First-principles data

Se<sub>3</sub>V<sub>2</sub> (space group C2/m) by r2SCAN+rVV10 => ΔH<sub>f</sub> -0.85 eV/atom
Ca<sub>2</sub>RhSr (space group Cmcm) by DFT (r2SCAN) => ΔH<sub>f</sub> -0.26 eV/atom
SnSiO3 (space group R-3) by HSE06+D3 => ΔH<sub>f</sub> -2.26 eV/atom
MgP<sub>2</sub>Sn (space group I-42d) by hybrid DFT (HSE06) => ΔH<sub>f</sub> -0.39 eV/atom
Co<sub>3</sub>Ga<sub>2</sub>Y (space group P6/mmm) by DFT (r2SCAN) => ΔH<sub>f</sub> -0.31 eV/atom
K3Tl4Te4 (space group Immm) by DFT (r2SCAN) => ΔH<sub>f</sub> -0.70 eV/atom
O<sub>4</sub>VZn<sub>2</sub> (space group Imma) by DFT (r2SCAN) => ΔH<sub>f</sub> -2.05 eV/atom
ordered Sc<sub>0.125</sub>Ga<sub>0.875</sub>N (space group Cm) by DFT (r2SCAN) => ΔH<sub>f</sub> -0.77 eV/atom